Calculated properties

formula & symmetry & case & functional & remark & result \\
\hline
(001)-oriented cubic titanium arsenide TiAs surface & P2_13, cubic & 7.5 Å film & HSE06 hybrid DFT & - & density of states within about 0.4 eV of the Fermi level 0.599 states/eV per atom \\
orthorhombic tantalum gallium carbide Ta4Ga2C & Pbam, orthorhombic & - & r2SCAN meta-GGA & - & density of states within about 0.4 eV of the Fermi level 0.442 states/eV per atom \\
Fe2P-type MnFeP & - & neutral P_{Fe}, 27-atom cell & r2SCAN meta-GGA & - & density of states within about 0.4 eV of the Fermi level 0.467 states/eV per atom; spin polarisation near the Fermi level -7.38 %; net spin moment of the cell 38.29 μB; largest spin moment on one atom 3.294 μB \\
cubic zirconium ruthenium germanide Zr4Ru7Ge6 & Im-3m, cubic & neutral Ru_{Ge}, 34-atom cell & DFT (PBEsol) & - & density of states within about 0.4 eV of the Fermi level 0.602 states/eV per atom \\
hexagonal scandium zirconium manganese antimonide Sc3Zr3MnSb2 & P-62m, hexagonal & neutral Vac_{Sb}, 27-atom cell & r2SCAN+rVV10 & - & density of states within about 0.4 eV of the Fermi level 0.844 states/eV per atom; spin polarisation near the Fermi level 26.61 %; net spin moment of the cell 5.857 μB; largest spin moment on one atom 3.062 μB \\
tetragonal Sr2CoMoO6 & - & La_{Sr}, 1 in 6 & DFT (PBEsol) & not the ground state & density of states within about 0.4 eV of the Fermi level 0.317 states/eV per atom; spin polarisation near the Fermi level -76.73 %; net spin moment of the cell 8 μB; largest spin moment on one atom 2.464 μB \\
AgZnGa & P3m1 & Ge substituting for Ga, 1 in 9 & r2SCAN meta-GGA & doubtful & density of states within about 0.4 eV of the Fermi level 0.322 states/eV per atom \\
trigonal hafnium arsenide Hf2As & P31m, trigonal & - & optB88-vdW & - & density of states within about 0.4 eV of the Fermi level 0.730 states/eV per atom \\